Q: What does SevenNet-0 (machine-learned potential) give for BiAlBa2O6 in Fm-3m (remark: without LO-TO splitting)?
A: The maximum zone-center phonon frequency (no LO-TO splitting) is 565 cm-1.

Task: estimate the HSEsol result for PdCo2Fe9 in P4/mmm.
Answer: computed electronic band gap 0.00 eV

Q: What does DFT (PBEsol) give for Cu6Pd2Pt in C2/m?
A: The V/N is 12.6 Å³ per atom.

Q: What does HLE17 give for Ni3Ti5 in P4/mmm?
A: The mean density of states in a window of roughly ±0.2 eV centred on E_F is 1.271 states/eV per atom.

Task: estimate the DFT (LDA) result for CdSb2 in Pa-3.
Answer: B_0 59 GPa

Task: estimate the hybrid DFT (HSE06) result for HfAgBaNaS4 in P-42c.
Answer: computed electronic band gap 2.68 eV

Task: estimate the HSE06+BSE result for Nb2Pb3O8 in R-3m.
Answer: E_b^exc of the direct-exciton ground state 0.442 eV and refractive index at λ = 589 nm from the Bethe–Salpeter equation 2.446

Task: estimate the DFT (r2SCAN) result for AlScSi2 in P-3m1.
Answer: mean density of states in a window of roughly ±0.2 eV centred on E_F 0.233 states/eV per atom, modulus of rigidity (Hill average) 38.33 GPa, E_VRH 100.4 GPa, elastic constant C11 150.6 GPa, elastic constant C12 80.68 GPa and elastic constant C13 57.66 GPa

Task: estimate the WC result for tetragonal CsO2 ((001) plane strained biaxially by +2.4%).
Answer: average v_F 0.925 10⁵ m/s

Task: estimate the WC result for GaRh6Ti in P4/mmm.
Answer: mean density of states in a window of roughly ±0.2 eV centred on E_F 0.855 states/eV per atom

Q: What does B3PW91 give for MgLaPS in R-3m?
A: The computed direct gap E_g,dir is 3.074 eV.

Q: What does r2SCAN-L give for TiSnSSe3 in Pm?
A: The mean density of states in a window of roughly ±0.2 eV centred on E_F is 0.235 states/eV per atom.

Task: estimate the SevenNet-0 (machine-learned potential) result for Rb2PdPtO4 in Amm2 (remark: without LO-TO splitting).
Answer: maximum zone-center phonon frequency (no LO-TO splitting) 548 cm-1

Q: What does DFT (LDA) give for FeV2 in P-3m1?
A: The mean density of states in a window of roughly ±0.2 eV centred on E_F is 1.034 states/eV per atom and the average v_F is 2.990 10⁵ m/s.

Q: What does hybrid DFT (HSE06) give for InNa2H5 in P4/mmm?
A: The ΔE_f is 0.09 eV/atom.

Task: estimate the SevenNet-0 (machine-learned potential) result for YInSe2 in Cmme.
Answer: B_0 30 GPa